compound  symmetry  case  experimental value  theory  remark  electron affinity χ [eV]
ordered Al0.5Ga0.5Te  -  sheet  -  r2SCAN meta-GGA  -  3.53
InSc2N3(11-20) surface  P3m1, trigonal  3.4 Å film  -  DFT-LDA  -  2.91
GeSiO4  I41md  (110) surface, 8.6 Å film  -  DFT-LDA  -  5.79
ordered GaSe0.625S0.375  -  sheet  -  HSE03  doubtful  3.69
ordered Hf0.5Ti0.5S2(010) surface  Pc, monoclinic  18.6 Å film  -  GGA-PBEsol  -  5.35
zinc-blende CdSe(110) surface  F-43m, cubic  10.9 Å film  CdSe (hexagonal, P63mc): electron affinity 4.95 eV  r2SCAN meta-GGA  -  4.31
Hg2As3I(001) surface  C2/c, monoclinic  4.2 Å film  -  GGA-PBEsol  -  3.89
orthorhombic LaScO3(001) surface  -  5.6 Å film  -  GGA-PBEsol  -  2.14